Q: What does DFT-r2SCAN give for monoclinic Hf2ZrFe4As4 (space group #6)?
A: The nearest neighbours (Fe–As) is 2.44 Å, the nearest neighbours (Hf–As) is 2.62 Å and the nearest neighbours (Zr–As) is 2.74 Å.

Q: What does DFT-r2SCAN give for orthorhombic LaPd4Cu (space group #65)?
A: The nearest neighbours (Pd–Cu) is 2.59 Å and the nearest neighbours (La–Pd) is 2.98 Å.

Task: estimate the DFT-r2SCAN result for tetragonal Ni3InAl2 (space group #123).
Answer: nearest neighbours (Ni–Al) 2.45 Å and nearest neighbours (Ni–In) 2.73 Å

Q: What does DFT-r2SCAN give for orthorhombic Hf2TiRh3 (space group #71)?
A: The nearest neighbours (Ti–Rh) is 2.58 Å and the nearest neighbours (Hf–Rh) is 2.72 Å.

Task: estimate the r2SCAN+U result for monoclinic (NH4)2NaVF6 (space group #12).
Answer: nearest neighbours (N–H) 1.02 Å, nearest neighbours (H–F) 1.71 Å, nearest neighbours (V–F) 1.93 Å and nearest neighbours (Na–F) 2.25 Å

Q: What does DFT-r2SCAN give for tetragonal Ti3CrPd12 (space group #123)?
A: The nearest neighbours (Ti–Pd) is 2.68 Å, the nearest neighbours (Pd–Pd) is 2.74 Å and the nearest neighbours (Cr–Pd) is 2.75 Å.

Q: What does DFT-r2SCAN give for monoclinic Na2Sc2ZrS6 (space group #12)?
A: The nearest neighbours (Zr–S) is 2.57 Å, the nearest neighbours (Sc–S) is 2.58 Å and the nearest neighbours (Na–S) is 2.87 Å.

Q: What does DFT-r2SCAN give for Y3Ir (space group Cmcm)?
A: The nearest neighbours (Y–Ir) is 2.83 Å.

Task: estimate the DFT-r2SCAN result for Zr2SnGeTe2 (space group P-4m2).
Answer: nearest neighbours (Sn–Ge) 2.82 Å, nearest neighbours (Zr–Sn) 3.00 Å and nearest neighbours (Zr–Te) 3.02 Å

Q: What does DFT-r2SCAN give for hexagonal Y3PdAl3Sn2 (space group #189)?
A: The nearest neighbours (Pd–Al) is 2.71 Å, the nearest neighbours (Y–Pd) is 2.89 Å and the nearest neighbours (Al–Sn) is 2.90 Å.

Q: What does DFT-r2SCAN give for tetragonal CaMgIn6 (space group #123)?
A: The nearest neighbours (In–In) is 3.22 Å, the nearest neighbours (Mg–In) is 3.22 Å and the nearest neighbours (Ca–In) is 3.32 Å.

Q: What does DFT-r2SCAN give for Sr2Ir3ZnSi4 (space group P-4m2)?
A: The nearest neighbours (Ir–Si) is 2.43 Å, the nearest neighbours (Zn–Si) is 2.50 Å and the nearest neighbours (Sr–Si) is 3.21 Å.

Task: estimate the DFT-r2SCAN result for Ag2Hf(PO4)2 (space group P-3).
Answer: nearest neighbours (P–O) 1.50 Å, nearest neighbours (Hf–O) 2.07 Å and nearest neighbours (Ag–O) 2.22 Å

Task: estimate the DFT-r2SCAN result for Fr2RbLuF6 (space group Fm-3m).
Answer: nearest neighbours (Lu–F) 2.13 Å, nearest neighbours (Rb–F) 2.69 Å and nearest neighbours (Fr–F) 3.42 Å

Task: estimate the DFT-r2SCAN result for Ca4In3 (space group R-3).
Answer: nearest neighbours (Ca–In) 3.17 Å and nearest neighbours (Ca–Ca) 3.34 Å

Q: What does DFT-r2SCAN give for HfTaMo14 (space group Cmmm)?
A: The nearest neighbours (Mo–Mo) is 2.69 Å, the nearest neighbours (Hf–Mo) is 2.75 Å and the nearest neighbours (Ta–Mo) is 2.75 Å.

Q: What does r2SCAN+U+rVV10 give for MnPaBr6 (space group R-3)?
A: The nearest neighbours (Mn–Br) is 2.69 Å and the nearest neighbours (Pa–Br) is 2.81 Å.

Q: What does DFT-r2SCAN give for tetragonal Y4ScSe5 (space group #87)?
A: The nearest neighbours (Sc–Se) is 2.77 Å and the nearest neighbours (Y–Se) is 2.86 Å.

Task: estimate the DFT-r2SCAN result for monoclinic Eu2YbCoC4 (space group #12).
Answer: nearest neighbours (C–C) 1.31 Å, nearest neighbours (Co–C) 1.82 Å, nearest neighbours (Eu–C) 2.60 Å and nearest neighbours (Yb–C) 2.65 Å

Task: estimate the r2SCAN+U+rVV10 result for tetragonal K3V2Cl7 (space group #139).
Answer: nearest neighbours (V–Cl) 2.46 Å and nearest neighbours (K–Cl) 3.06 Å

Q: What does r2SCAN+rVV10 give for cubic Fr2ThI6 (space group #225)?
A: The nearest neighbours (Th–I) is 3.06 Å and the nearest neighbours (Fr–I) is 4.24 Å.

Q: What does r2SCAN+rVV10 give for double perovskite cesium sodium scandium chloride?
A: The nearest neighbours (Sc–Cl) is 2.48 Å, the nearest neighbours (Na–Cl) is 2.72 Å and the nearest neighbours (Cs–Cl) is 3.68 Å.

Q: What does DFT-r2SCAN give for cubic VCrCoSi (space group #216)?
A: The nearest neighbours (Cr–Si) is 2.44 Å, the nearest neighbours (V–Co) is 2.44 Å and the nearest neighbours (V–Cr) is 2.44 Å.

Task: estimate the DFT-r2SCAN result for rhombohedral Li4Tb3BiS8 (space group #166).
Answer: nearest neighbours (Li–S) 2.71 Å, nearest neighbours (Tb–S) 2.75 Å and nearest neighbours (Bi–S) 2.80 Å